Computed values

formula & space group & system & functional & remark & result \\
\hline
orthorhombic Mg$_4$Te$_3$Se & Pmm2 & - & DFT (PBEsol) & - & volume 31.4 Å3/atom \\
cubic Co$_7$Ag & Fm$\bar{3}$m & - & HSE06 hybrid DFT & - & formation energy 0.00 eV per atom \\
hexagonal Hf$_4$ZnInN$_2$ & P$\bar{6}$m2 & - & DFT-LDA & - & volume 15.4 Å3/atom \\
rhombohedral NaLiSn$_2$Br$_6$ & R3 & - & HSE06 hybrid DFT & without LO-TO splitting & top zone-centre optical mode 208 cm⁻¹ \\
monoclinic ScGa$_2$Cu$_3$O$_6$ & C2/m & - & HSE06 hybrid DFT & doubtful: it includes the strain energy of another functional's geometry & enthalpy of mixing ΔH$_{mix}$ from the R$\bar{3}$m end members ScCuO$_2$ and GaCuO$_2$ 25.41 meV atom⁻¹ \\
cubic Pt$_4$AlGa$_3$ & Im$\bar{3}$m & - & HSE06 hybrid DFT & - & calculated E$_{gap}$ 0.00 eV \\
tetragonal LaPtSi & I4$_1$md & -1.5% (001) biaxial strain & r2SCAN meta-GGA & - & volume 21.9 Å3/atom \\
Ga2N4PbZn & Pmm2 & - & DFT (PBEsol) & - & bulk modulus B 150 GPa \\
tetragonal BaCoRhGe$_2$ & I$\bar{4}$m2 & - & DFT (PBEsol) & - & volume 19.7 Å3/atom \\
rhombohedral CdZn$_3$SeTe$_3$ & R3m & - & DFT (PBEsol) & - & bulk modulus B 50 GPa \\
CsK2LiCl4 & Cmmm & - & r2SCAN meta-GGA & - & formation energy -2.13 eV per atom \\
tetragonal Ca$_2$Ag$_3$La & P4/mmm & - & SevenNet-0 (machine-learned potential) & - & formation energy -0.33 eV per atom \\
tetragonal Li$_2$InGaSe$_4$ & I$\bar{4}$ & 3 GPa & HSE06 hybrid DFT & - & calculated E$_{gap}$ 3.05 eV \\
hexagonal ZrCuSn & P6$_3$mc & +0.5% (0001) biaxial strain & HSE06 hybrid DFT & - & density of states N(E) averaged over approximately E$_F$ ± 0.2 eV 0.369 states/eV per atom; E(ε) − E(0) 0.647 meV atom⁻¹; direction-averaged in-plane stress σ$_{ip}$ (positive for tension) 1.200 GPa \\
BaZnS2O8 & R-3 & - & DFT (PBEsol) & - & volume 12.5 Å3/atom \\
Ga2NAs & P3m1 & +1.5% biaxial strain in the (11-20) plane & r2SCAN meta-GGA & - & length of lattice vector a 3.627 angstrom; lattice constant c 12.06 angstrom; density 5.596 g cm⁻³; nearest-neighbor distance averaged over all atoms 2.120 angstrom; shortest N–neighbor distance in the first coordination shell 1.953 angstrom; longest N bond length in the first coordination shell 2.190 angstrom \\